Simulation summary

| compound | space group | system | method | result | experiment |
|---|---|---|---|---|---|
| orthorhombic Hg2Cd2TeS3 | Cmm2 | - | r2SCAN+rVV10 | net spin moment 0.00 μB/atom | - |
| orthorhombic TiW2Ga2B4 | Immm | - | DFT (r2SCAN) | net spin moment 0.00 μB/atom | - |
| Cs2SrF4 | Cmce | - | r2SCAN+rVV10 | shear modulus G 12 GPa; modulus of elasticity 33 GPa | - |
| orthorhombic Sc6Ge7Br | Pmmn | - | r2SCAN+rVV10 | net spin moment 0.00 μB/atom | - |
| orthorhombic NaTlTa2O7 | Imma | - | r2SCAN+rVV10 | bulk modulus B 155 GPa | - |
| triclinic FeGe16Si6O44(PO4) | P1 | - | DFT (r2SCAN) | decomposition energy ΔEd (compound minus competing phases) 62 meV atom⁻¹ | - |
| monoclinic BaHf20Se12 | P2/m | - | DFT (r2SCAN) | enthalpy of formation -1.02 eV per atom | - |
| Ba2ZrTiS6 | Cm | - | r2SCAN+rVV10 | theoretical minimum direct energy gap 0.42 eV | - |
| rhombohedral Ti2Ta2Mo3Si2N10 | R3m | - | DFT (r2SCAN) | average volume per atom 10.3 Å3/atom | - |
| monoclinic Na2SnS3 | C2/m | (111) face | r2SCAN+rVV10 | surface energy per unit area 0.56 J/m² | - |
| GaAl5O9 | Cc | - | hybrid DFT (HSE06) | theoretical minimum direct energy gap 7.21 eV; theoretical band gap including spin-orbit coupling 7.16 eV | - |
| monoclinic ZrTeO4 | P2_1/c | - | DFT (r2SCAN) | volumetric mass density 5.82 g/cc; decomposition energy ΔEd (compound minus competing phases) 48 meV atom⁻¹; energy of cohesion 5.59 eV per atom | - |
| monoclinic Be2GeSi5As4 | Cm | - | DFT (r2SCAN) | volumetric mass density 3.75 g/cc; decomposition energy ΔEd (compound minus competing phases) 25 meV atom⁻¹; energy of cohesion 4.03 eV per atom | - |
| monoclinic TiAs2O7 | P2_1/c | - | DFT (r2SCAN) | shear modulus G 37 GPa; modulus of elasticity 80 GPa | - |
| monoclinic Hf3SbN3 | C2/m | - | DFT (r2SCAN) | net spin moment 0.00 μB/atom | - |
| trigonal Mg6Pd5HfBr36 | P321 | - | DFT (r2SCAN) | bulk modulus B 12 GPa | - |
| tetragonal GaTi3N3 | P4/nmm | - | DFT (r2SCAN) | volumetric mass density 5.40 g/cc; decomposition energy ΔEd (compound minus competing phases) 128 meV atom⁻¹; energy of cohesion 6.00 eV per atom; D(EF) 0.37 per eV per atom | - |
| NdAlO3 | Imma | (121) surface | DFT (r2SCAN) | surface energy per unit area 1.56 J/m² | - |
| tetragonal TlAgMgHgS4 | I-4 | (001) face | DFT (r2SCAN) | surface energy per unit area 0.40 J/m² | - |
| rhombohedral GeSi | R-3m | - | DFT (r2SCAN) | theoretical bandgap 0.63 eV | Si0.5Ge0.5 (alloy, amorphous): optical gap 1.45 eV (film, hydrogenated a-Si,Ge:H, about 50 at.% Ge, glow discharge, Tauc plot) |
| rhombohedral Cs6SnO | R3m | (21-31) face | r2SCAN+rVV10 | surface energy per unit area 0.18 J/m² | - |
| monoclinic Mo4Cr4Mn4Si23 | C2 | - | hybrid DFT (HSE06) | theoretical bandgap 0.90 eV | - |
| B3AsP2 | Cc | interstitial H | r2SCAN, against HSE06's band edges | donor ionisation energy (EC − ED) 1.06 eV; depth ΔE of the deepest defect level from the closer of Ec and Ev 0.83 eV; acceptor CTL w.r.t. VBM 1.50 eV; ΔE_form(H_i, q = +1) at the VBM 2.24 eV | - |
| cubic Zn24Be7SiTe32 | P-43m | temperature: 300 | PET-OMAD, anharmonic (SCPH), static frequency at 300 K, on a structure that the potential relaxed and DFT didn't | static frequency of the lowest-lying zone-centre optic mode at 300 K by SCPH with a machine-learning interatomic potential 41 cm⁻¹ | - |